Calculated properties

monoclinic HfO₂, Mg_Hf–W_Hf complex, charge -1, spin 1/2, about C1 symmetry, nucleus: O with 1 W at 1.86 Å, 1 Hf at 2.09 Å and 1 Mg at 2.30 Å, 1.86 Å from the atom with the most spin
functional: r2SCAN on HSE06 geometries
remark: in a test radical the isotropic part was over 25% off the all-electron value
isotropic ¹⁷O hyperfine coupling a: -1.22 MHz
axial ¹⁷O hyperfine coupling b (A∥ = a + 2b): -5.66 MHz

corundum (Al₂O₃), C_O–Y_Al complex, charge -1, spin 1/2, about C1 symmetry, nucleus: O with 4 Al at 1.85 to 2.04 Å, 2.66 Å from the atom with the most spin
functional: DD-PBE0 on HSE06 geometries
isotropic ¹⁷O hyperfine coupling a: -21.2 MHz
axial ¹⁷O hyperfine coupling b (A∥ = a + 2b): -5.74 MHz
quadrupole coupling eQVzz/h of ¹⁷O: 2.95 MHz
net spin on the atom (in its Voronoi cell): 0.036 electrons